Computed values

DFT (r2SCAN) run on amorphous In-Ga-Zn-O (In:Ga:Zn = 1:1:4), Ga atom (bonded to 4 O; 2.48 Å from the defect) at interstitial H (charge -1; as a hydroxyl; nearest metals Zn at 2.4 Å, Zn at 2.5 Å, Ga at 2.5 Å, Ga at 2.8 Å and In at 3.2 Å) (remark: such values missed their lab check; a learned potential made the glass; it may ionize in a larger cell; metals trap two of the electrons, and in HSE06 such forms are almost never as stable as charge +1; includes a lasting rearrangement of the glass) finished: ⁷¹Ga quadrupolar coupling constant C_Q = 18.8 MHz, EFG tensor asymmetry = 0.23
DFT (r2SCAN) run on amorphous In-Ga-Zn-O (In:Ga:Zn = 4:2:3), O atom (bonded to 3 In and 1 Zn; 3.06 Å from the defect) at interstitial H (charge +1; as a hydroxyl; nearest metals Ga at 2.4 Å, In at 2.7 Å, Ga at 2.8 Å, In at 2.8 Å and In at 2.8 Å) (remark: not checked against measurements; a learned potential made the glass; without the cell's charged background, about 0.2 eV higher per unit of positive charge; with the core hole its sign may differ) finished: O 1s XPS binding energy shift (initial-state approximation) referenced to the mean of all O sites in the defect-free film = 0.09 eV, O 1s binding energy shift without final-state effects, relative to the same atom in the absence of the defect = 0.17 eV
RPBE//r2SCAN+rVV10 run on amorphous-phase HfF4, reaction Hf* + F* + Hhfac(g) → Hf(hfac)* + HF(g) at a top Hf atom (originally bonded to 6 F), 1.39 nm² cell (remark: not checked against measurements; one site of one small amorphous model) finished: energy of reaction for ligand uptake = 0.18 eV
DFT (r2SCAN) run on gallium zinc oxide (amorphous, 1 Ga per 2 Zn), O atom (bonded to 1 Ga and 2 Zn; to 1 Ga and 3 Zn without the defect; 3.97 Å from the defect) at an O vacancy holding two H (charge 0; as two H on metals; the missing O was bonded to 2 Ga and 1 Zn; nearest metals Ga at 1.8 Å, Zn at 2.0 Å, Zn at 2.5 Å, Zn at 2.6 Å and Zn at 3.5 Å) (remark: such values missed their lab check; a learned potential made the glass; includes a lasting rearrangement of the glass) finished: ¹⁷O quadrupolar coupling constant C_Q = 4.46 MHz, EFG tensor asymmetry = 0.88